First-principles data

formula & symmetry & functional & calculated band-gap energy [eV] \\
\hline
orthorhombic InAlPAs & Pmm2 & GW (G₀W₀@PBE) & 1.70 \\
tetragonal Ba$_2$HfPbO$_6$ (barium hafnium lead oxide) & P4/mmm & DFT (PBE) & 0.48 \\